Computed values

* monoclinic InGaZnO$_4$ (P2/m), complex formed by a substitutional Sn impurity at the Ga site and H in an interstitial position ($\mathrm{Sn_{Ga}}$–$\mathrm{H_{i}}$), with its cations ordered, net spin 1 μB at charge +1 and 0 μB at charge 0, in a metastable form at charge +1: DD-r2SCAN (remark: one charge is never the lowest (negative U); the pair isn't bound at some charges; one vibration describes it poorly; such values missed their lab check) Huang Rhys factor (charge +1, from the geometry of charge 0) 44, effective phonon energy (charge +1, along the +1/0 configuration coordinate) 25 meV, Huang Rhys factor (charge 0, from the geometry of charge +1) 51, effective phonon energy (charge 0, along the +1/0 configuration coordinate) 33 meV, emission width at 0 K (hole capture at charge 0) 0.44 eV
* baddeleyite-type HfO$_2$, substitutional W impurity at the Hf site ($\mathrm{W_{Hf}}$), net spin 2 μB at charge -2 and 1 μB at charge -3, in a metastable form at charge -2: r²SCAN (remark: one charge is never the lowest (negative U); the same atoms are lower as another defect; one vibration describes it poorly; from an extrapolated curve; such values missed their lab check) Huang Rhys factor (charge -3, from the geometry of charge -2) 90
* Si-I, complex formed by Fe in an interstitial position and H in an interstitial position ($\mathrm{Fe_{i}}$–$\mathrm{H_{i}}$), net spin 2 μB at charge +1 and 3 μB at charge 0, in a metastable form at charge 0: DD-r2SCAN (remark: one vibration describes it poorly; such values missed their lab check) Huang Rhys factor (charge +1, from the geometry of charge 0) 11, effective phonon energy (charge +1, along the +1/0 configuration coordinate) 49 meV, effective phonon energy (charge 0, along the +1/0 configuration coordinate) 29 meV, emission width at 0 K (hole capture at charge 0) 0.16 eV
* α-Al$_2$O$_3$, C in an interstitial position ($\mathrm{C_{i}}$), net spin 1 μB at charge +1 and 0 μB at charge 0, in a metastable form at charge 0: HISS (remark: one charge is never the lowest (negative U); one vibration describes it poorly; such values missed their lab check) Huang Rhys factor (charge +1, from the geometry of charge 0) 26, effective phonon energy (charge +1, along the +1/0 configuration coordinate) 93 meV, Huang Rhys factor (charge 0, from the geometry of charge +1) 45, effective phonon energy (charge 0, along the +1/0 configuration coordinate) 68 meV, emission width at 0 K (hole capture at charge 0) 0.58 eV
* alpha-quartz SiO2 (P3221), interstitial Si, net spin 0 μB at charge +4 and 1 μB at charge +3, in a metastable form at charge +3: HSE06 (remark: one charge is never the lowest (negative U); an unsure charge correction; one vibration describes it poorly; from an extrapolated curve; such values missed their lab check) Huang Rhys factor (charge +3, from the geometry of charge +4) 130
* β-Si3N4 (P63/m), B on Si's site next to interstitial H, net spin 0 μB at charge 0 and 1 μB at charge -1, in a metastable form at charge 0: HISS (remark: a lower electronic state was found; one charge is never the lowest (negative U); one vibration describes it poorly; such values missed their lab check) Huang Rhys factor (charge 0, from the geometry of charge -1) 17, effective phonon energy (charge 0, along the 0/-1 configuration coordinate) 325 meV, effective phonon energy (charge -1, along the 0/-1 configuration coordinate) 66 meV
* wurtzite AlN, substitutional Ge impurity at the N site ($\mathrm{Ge_{N}}$), net spin 2 μB at charge +3 and 3 μB at charge +2: HSE06 (remark: one charge is never the lowest (negative U); a lower electronic state was found; one vibration describes it poorly; such values missed their lab check) Huang Rhys factor (charge +3, from the geometry of charge +2) 23, effective phonon energy (charge +3, along the +3/+2 configuration coordinate) 36 meV, Huang Rhys factor (charge +2, from the geometry of charge +3) 51, effective phonon energy (charge +2, along the +3/+2 configuration coordinate) 49 meV, emission width at 0 K (electron capture at charge +3) 0.50 eV
* baddeleyite (ZrO$_2$), substitutional Re impurity at the Zr site ($\mathrm{Re_{Zr}}$), net spin 1 μB at charge -2 and 0 μB at charge -3: HSE06 (remark: one charge is never the lowest (negative U); the spin is unsure; one vibration describes it poorly; such values missed their lab check) Huang Rhys factor (charge -2, from the geometry of charge -3) 42, effective phonon energy (charge -2, along the -2/-3 configuration coordinate) 19 meV, Huang Rhys factor (charge -3, from the geometry of charge -2) 37, effective phonon energy (charge -3, along the -2/-3 configuration coordinate) 23 meV